Calculated properties

## (0001) β-Ge3N4 surface in No. 176, slab thickness = 7.8 Å
GGA-PBEsol results
remark: doubtful: it includes the strain energy of another functional's geometry
surface energy: 2.11 J/m²

## AlSb in F-43m, (110) surface, 13.2 Å film
GGA-PBE results
surface energy: 0.55 J/m²

## (100) NbMo2 surface in No. 69, slab thickness = 4.8 Å
PET-MAD-S 1.6 (machine-learned potential) results
surface energy: 3.12 J/m²

## (11-20) Ga2NP surface in No. 156, slab thickness = 7.0 Å
PBEsol+D3(BJ) results
remark: doubtful: it includes the strain energy of another functional's geometry
surface energy: 0.81 J/m²

## AgMg3 in P63/mmc, (0001) surface, 9.7 Å film
LDA (VWN) results
remark: doubtful: it includes the strain energy of another functional's geometry
surface energy: 0.86 J/m²

## ZrTiCu2 in P4/mmm, (110) surface, 6.7 Å film
MACE-MPA-0 (machine-learned potential) results
surface energy: 1.55 J/m²

## (111) fcc Ti surface, slab thickness = 4.7 Å
GGA-PBE results
surface energy: 1.78 J/m²
experimental value: Ti (phase not stated): mean surface energy = 1.7 J/m² (high temperature, printed temperature unit doubtful)

## HfTi in C2, (100) surface, 6.6 Å film
PET-OMat-S (machine-learned potential) results
surface energy: 1.84 J/m²

## K5Cl3Br2 in C2/m, (100) surface, 6.6 Å film
GGA-PBE results
surface energy: 0.37 J/m²

## (001) PbI2 surface in No. 136, slab thickness = 7.1 Å
GGA-PBE results
remark: doubtful: it includes the strain energy of another functional's geometry
surface energy: 0.17 J/m²

## (10-10) hcp Co surface in No. 194, slab thickness = 10.6 Å
SevenNet-0 (machine-learned potential) results
surface energy: 1.98 J/m²
experimental value: Co (β (HCP), P63/mmc): mean surface energy = 2.1 J/m²

## NbSiAs in P4/nmm, (100) surface, 3.5 Å film
GGA-PBEsol results
surface energy: 2.03 J/m²